amorphous In-Ga-Zn-O (In:Ga:Zn = 4:1:1), In atom (bonded to 6 O; 3.60 Å from the defect) at an O vacancy (charge +2; the missing O was bonded to 3 In and 1 Ga; nearest metals Ga at 2.3 Å, In at 2.6 Å, In at 2.6 Å, In at 2.6 Å and Zn at 2.7 Å)
functional: r2SCAN meta-GGA
remark: not checked against measurements; a learned potential made the glass; without the cell's charged background, about 0.2 eV higher per unit of positive charge; with the core hole its sign may differ
initial-state ΔBE(In 1s) vs. the In mean in the defect-free film: -0.04 eV
initial-state In 1s core-level binding energy shift relative to the same atom in the defect-free structure: 0.10 eV

amorphous In-Zn oxide (In:Zn = 1:3), In atom (bonded to 6 O; 3.87 Å from the defect) at interstitial H (charge -1; as a hydroxyl; nearest metals Zn at 2.5 Å, Zn at 2.6 Å, Zn at 2.7 Å, Zn at 2.7 Å and Zn at 2.8 Å)
functional: r2SCAN meta-GGA
remark: not checked against measurements; a learned potential made the glass; it may ionize in a larger cell; metals trap two of the electrons, and in HSE06 such forms are almost never as stable as charge +1; includes a lasting rearrangement of the glass; without the cell's charged background, about 0.2 eV higher per unit of positive charge; with the core hole its sign may differ
initial-state ΔBE(In 1s) vs. the In mean in the defect-free film: -0.66 eV
initial-state In 1s core-level binding energy shift relative to the same atom in the defect-free structure: 0.04 eV

amorphous In-Zn mixed oxide with a molar In-to-Zn ratio of 1:1, In atom (bonded to 6 O; 3.61 Å from the defect) at interstitial H (charge -1; as H on metal; nearest metals Zn at 1.6 Å, Zn at 1.7 Å, In at 3.3 Å, Zn at 3.5 Å and In at 3.6 Å)
functional: r2SCAN meta-GGA
remark: not checked against measurements; a learned potential made the glass; usually not the lowest form at this charge; without the cell's charged background, about 0.2 eV higher per unit of positive charge; with the core hole its sign may differ
initial-state ΔBE(In 1s) vs. the In mean in the defect-free film: 0.00 eV
initial-state In 1s core-level binding energy shift relative to the same atom in the defect-free structure: 0.11 eV

amorphous In-Ga-Zn-O (In:Ga:Zn = 3:1:2), In atom (bonded to 6 O; 3.90 Å from the defect) at an O vacancy holding one H (charge +1; as H on metal; the missing O was bonded to 3 In and 1 Ga; nearest metals Ga at 1.9 Å, In at 2.2 Å, In at 2.3 Å, In at 2.7 Å and Zn at 3.0 Å)
functional: r2SCAN meta-GGA
remark: not checked against measurements; a learned potential made the glass; without the cell's charged background, about 0.2 eV higher per unit of positive charge; with the core hole its sign may differ
initial-state ΔBE(In 1s) vs. the In mean in the defect-free film: 0.08 eV
initial-state In 1s core-level binding energy shift relative to the same atom in the defect-free structure: 0.07 eV

amorphous In-Ga mixed oxide with a molar In-to-Ga ratio of 1:2, In atom (bonded to 5 O; to 6 O without the defect; 2.49 Å from the defect) at an O vacancy (charge +2; the missing O was bonded to 2 In and 1 Ga; nearest metals Ga at 2.0 Å, In at 2.1 Å, In at 2.5 Å, In at 3.0 Å and In at 3.2 Å)
functional: r2SCAN meta-GGA
remark: not checked against measurements; a learned potential made the glass; without the cell's charged background, about 0.2 eV higher per unit of positive charge; with the core hole its sign may differ
initial-state ΔBE(In 1s) vs. the In mean in the defect-free film: 0.12 eV
initial-state In 1s core-level binding energy shift relative to the same atom in the defect-free structure: 0.30 eV

amorphous In-Ga-Zn oxide (In:Ga:Zn = 2:1:1), In atom (neighbours O at 2.08, 2.13, 2.32, 2.37 and 2.49 Å; H at 1.77 Å; nearest metal In at 3.27 Å; 1.77 Å from the defect) at an O vacancy with one H 2.6 Å away (charge -1; as H on metal; the missing O was bonded to 3 In; the metals nearest to the vacant site are In at 1.7 Å, In at 1.8 Å, In at 2.3 Å, In at 3.1 Å and Ga at 3.4 Å)
functional: r2SCAN meta-GGA
remark: not checked against measurements; a learned potential made the glass; it may ionize in a larger cell; metals trap two of the electrons, and in HSE06 such forms are almost never as stable as charge +1; without the cell's charged background, about 0.2 eV higher per unit of positive charge; with the core hole its sign may differ
initial-state ΔBE(In 1s) vs. the In mean in the defect-free film: 0.13 eV
initial-state In 1s core-level binding energy shift relative to the same atom in the defect-free structure: -0.20 eV

amorphous In-Ga mixed oxide with a molar In-to-Ga ratio of 2:1, In atom (neighbours O at 2.09, 2.12, 2.18 and 2.21 Å; H at 1.81 Å; nearest metal Ga at 3.20 Å; 1.81 Å from the defect) at an O vacancy holding two H (charge 0; as two H on metals; the missing O was bonded to 2 In and 2 Ga; nearest metals In at 1.9 Å, Ga at 2.1 Å, In at 2.1 Å, Ga at 2.9 Å and Ga at 3.4 Å)
functional: r2SCAN meta-GGA
remark: not checked against measurements; a learned potential made the glass; includes a lasting rearrangement of the glass; with the core hole its sign may differ
initial-state ΔBE(In 1s) vs. the In mean in the defect-free film: 0.18 eV
initial-state In 1s core-level binding energy shift relative to the same atom in the defect-free structure: 0.27 eV

amorphous In-Zn oxide (In:Zn = 2:1), In atom (bonded to 6 O; 2.03 Å from the defect) at an O vacancy (charge +2; the missing O was bonded to 3 In and 1 Zn; nearest metals In at 2.0 Å, Zn at 2.4 Å, In at 2.5 Å, In at 2.6 Å and Zn at 3.2 Å)
functional: r2SCAN meta-GGA
remark: not checked against measurements; a learned potential made the glass; without the cell's charged background, about 0.2 eV higher per unit of positive charge; with the core hole its sign may differ
initial-state ΔBE(In 1s) vs. the In mean in the defect-free film: -0.34 eV
initial-state In 1s core-level binding energy shift relative to the same atom in the defect-free structure: 0.00 eV

amorphous In-Zn oxide (In:Zn = 5:1), In atom (bonded to 5 O; 2.70 Å from the defect) at an O vacancy (charge +2; the missing O was bonded to 4 In; nearest metals In at 2.3 Å, In at 2.7 Å, In at 2.7 Å, In at 2.9 Å and In at 3.5 Å)
functional: r2SCAN meta-GGA
remark: not checked against measurements; a learned potential made the glass; includes a lasting rearrangement of the glass; without the cell's charged background, about 0.2 eV higher per unit of positive charge; with the core hole its sign may differ
initial-state ΔBE(In 1s) vs. the In mean in the defect-free film: 0.94 eV
initial-state In 1s core-level binding energy shift relative to the same atom in the defect-free structure: 0.42 eV

amorphous In-Ga mixed oxide with a molar In-to-Ga ratio of 3:1, In atom (bonded to 6 O; 2.93 Å from the defect) at interstitial H (charge -1; as a hydroxyl; nearest metals In at 2.3 Å, In at 2.4 Å, In at 2.7 Å, In at 2.9 Å and In at 2.9 Å)
functional: r2SCAN meta-GGA
remark: not checked against measurements; a learned potential made the glass; metals trap two of the electrons, and in HSE06 such forms are almost never as stable as charge +1; without the cell's charged background, about 0.2 eV higher per unit of positive charge; with the core hole its sign may differ
initial-state ΔBE(In 1s) vs. the In mean in the defect-free film: -0.10 eV
initial-state In 1s core-level binding energy shift relative to the same atom in the defect-free structure: -0.03 eV

amorphous In-Ga-Zn-O (In:Ga:Zn = 2:1:3), In atom (bonded to 6 O; 3.74 Å from the defect) at interstitial H (charge -1; as a hydroxyl; nearest metals Ga at 2.3 Å, In at 2.7 Å, Zn at 2.7 Å, In at 2.9 Å and In at 3.0 Å)
functional: r2SCAN meta-GGA
remark: not checked against measurements; a learned potential made the glass; the structure isn't a minimum in HSE06; it may ionize in a larger cell; metals trap two of the electrons, and in HSE06 such forms are almost never as stable as charge +1; without the cell's charged background, about 0.2 eV higher per unit of positive charge; with the core hole its sign may differ
initial-state ΔBE(In 1s) vs. the In mean in the defect-free film: 0.25 eV
initial-state In 1s core-level binding energy shift relative to the same atom in the defect-free structure: 0.05 eV

amorphous In-Ga-Zn oxide (In:Ga:Zn = 5:1:6), In atom (with a share of the trapped electrons; neighbours O at 2.07, 2.16, 2.24 and 2.38 Å; nearest metal In at 2.90 Å; 3.94 Å from the defect) at interstitial H (charge -1; as a hydroxyl; nearest metals Zn at 2.3 Å, Zn at 2.4 Å, Zn at 2.5 Å, In at 2.9 Å and Zn at 2.9 Å)
functional: r2SCAN meta-GGA
remark: not checked against measurements; a learned potential made the glass; it may ionize in a larger cell; metals trap two of the electrons, and in HSE06 such forms are almost never as stable as charge +1; includes a lasting rearrangement of the glass; without the cell's charged background, about 0.2 eV higher per unit of positive charge; with the core hole its sign may differ
initial-state ΔBE(In 1s) vs. the In mean in the defect-free film: -0.14 eV
initial-state In 1s core-level binding energy shift relative to the same atom in the defect-free structure: -0.04 eV